First-principles data

Fe2Co2Al7 (space group I4/mmm) by r²SCAN, for the best-conducting or the mean polarisation (remark: above a zero of ε1 at 0.48 eV that is too damped to count) → lowest plasmon energy for the most conductive or the average polarisation 19.52 eV